First-principles data

Within r2SCAN, a (10-10)-oriented surface of Co<sub>2</sub>Al<sub>2</sub>Si [P-3m1] (top layer CoAl, then CoAl) is found to have a work function Φ of 4.46 eV.
Within r2SCAN, a (10-10)-oriented surface of Zr<sub>9</sub>Mo<sub>4</sub>O<sub>3</sub> [P6<sub>3</sub>/mmc] (top layer 2 Zr, then 4 O) is found to have a work function Φ of 2.67 eV.
A (110)-oriented surface of CsCl-type SmZn (top layer SmZn, then SmZn) was studied in r2SCAN, where its work function Φ equals 3.32 eV.
The (011) surface of Fe5CoAl6 [P2/m] (ending in half a plane of Fe over Al and Fe) was studied in r2SCAN, where its work function Φ equals 4.23 eV.